Computed values

Q: What does scalar-relativistic ωB97M-V give for an isolated pair of neutral He and Sb atoms (lowest electronic state found, head-on collision, by centre-of-mass energy) (remark: not checked against measurements)?
A: The minimum interatomic separation R_min in a collision at 1 eV is 2.131 Å, the minimum interatomic separation R_min in a collision at 3 eV is 1.574 Å, the minimum interatomic separation R_min in a collision at 10 eV is 1.206 Å, the minimum interatomic separation R_min in a collision at 30 eV is 0.947 Å, the minimum interatomic separation R_min in a collision at 100 eV is 0.681 Å and the minimum interatomic separation R_min in a collision at 300 eV is 0.4611 Å.

Task: estimate the HISS result for an O vacancy near an interface of the Hf0.5Zr0.5O2/SiO2/Si(001) stack (0.4 Å into the amorphous SiO2 from interface 3, the second interface of SiO2 with Hf0.5Zr0.5O2, at a site bonded to 1 Hf + 1 Si + 1 Zr) (remark: one site in one model; shallow levels aren't counted).
Answer: Fermi-level-independent charge state within the band gap of Si 0.00 e

Q: What does LAK + Boltzmann transport with a constant relaxation time give for half-Heusler MgCuSn (at the r2SCAN equilibrium geometry) (remark: the same calculation in r2SCAN missed its lab check on Hall coefficients for a constant mean free path)?
A: The normal Hall coefficient at 295 K (low field, negative for n-type conduction) is 1.66 ×10⁻¹⁰ m³/C.

Task: estimate the PBEsol on rescaled r2SCAN geometries result for cleavage along the (10-11) plane of SiO2 (space group #152) (α-quartz-type, non-planar cleavage with the two halves interpenetrating by 0.76 Å, each oxygen-terminated) (remark: not checked against measurements; this cut was chosen for its relaxed work, and a flat one may break fewer bonds; the indices depend on the axes' setting, which may be turned 180° about c from the usual one).
Answer: rigid W_sep (both faces together, unrelaxed) 5.64 J/m2 and peak cohesive stress in unrelaxed cleavage, approximated by the stress at r2SCAN's peak-stress opening 43.0 GPa

Q: What does rev-vdW-DF2 give for the band of the O-H stretch of OH bonded to Si (one mode per cell) at the reacting site after the step O-H* + MoO2Cl2 → O-MoO2Cl* + HCl on dimerized Si(100)-(2×1) slab with one Si–OH and one Si–H bond per dimer (all Si–OH on the same side of the row) (computational cell 1.2 nm² in area) (remark: not checked against measurements; the product may have lower forms)?
A: The IIR per cell (E ⊥ surface) is 15 km/mol.

Task: estimate the r2SCAN+rVV10 result for a single Mo atom adsorbed on a pseudomorphic Re bilayer on Ru(0001) (remark: not checked against measurements; the added element's arrangement is assumed).
Answer: surface migration energy by the hopping mechanism, easiest direction 0.355 eV

Q: What does r²SCAN give for a Si dangling bond back-bonded to three O atoms near the SiO2/Si(110) interface (4.3 Å into the amorphous SiO2 from interface 2, total charge 0, reaction: Si• + H2 → Si-H + H) (remark: one path at one site in one model; the reactants have a lower arrangement; the same calculation in HSE06 missed its lab check)?
A: The Ea (forward) is 0.22 eV.

Task: estimate the RPBE + defect scattering theory result for Au on Ta's site in Ta (space group Im-3m).
Answer: dilute-limit defect resistivity per at.% 3.92 μΩ cm per at.%

Task: estimate the LAK result for SrPd2As2 (space group #139) (at the r2SCAN equilibrium geometry).
Answer: areal ballistic conductance for transport normal to the (001) plane 0.583 ×10¹⁵ S/m², areal ballistic conductance for transport normal to the (100) plane 0.461 ×10¹⁵ S/m², areal ballistic conductance for transport normal to the (110) plane 0.460 ×10¹⁵ S/m², areal ballistic conductance for transport normal to the (101) plane 0.479 ×10¹⁵ S/m² and areal ballistic conductance for transport normal to the (111) plane 0.469 ×10¹⁵ S/m²

Task: estimate the rev-vdW-DF2 result for SiClF on Si-terminated NbSi2(10-12).
Answer: shortest Si-Nb distance (adsorbate Si, surface Nb) 2.51 Å, shortest bond from adsorbate Si to surface Si 2.61 Å, F-Si bond length of the adsorbed species 1.61 Å and Si-Cl bond length of the adsorbed species 2.07 Å

Task: estimate the RPBE//rev-vdW-DF2 result for the reaction cyclo[CH(SiH3)CHCHCHCH]* → (Cp)* + SiH3* on Si-terminated NiSi2(111) (remark: not checked against measurements).
Answer: reaction energy with each species adsorbed separately -0.23 eV

Q: What does PBE0-D3(BJ) on r2SCAN+rVV10 geometries give for the reaction B-O + HCl → B-Cl + H-O of one molecule with one B-O bond in borophosphosilicate glass with three B and two P to 14 Si (modelled as Si28B6P4O75) (at one 1.35 Å bond picked for a low product, with the attacked B bonded to 3 O, and the leaving O to 1 B and 1 Si at an angle of 134° to the bond) (remark: the same calculation in r2SCAN+rVV10 missed its lab check on reaction energies; the glass is a bond-switching model; the attacked bond doesn't fully break)?
A: The energy of reaction from the separated gas molecule and glass, negative when energetically favored is -0.49 eV.